DFT results

Calculations on the Cl interstitial in Ni3Si (space group Pm-3m) (alternative low-energy site, Cl coordinated by 6 Ni, host Ni displaced off lattice sites, 1.15 Å from the nearest ideal Ni site) with r2SCAN yield a nearest Cl–Ni separation of 1.98 Å.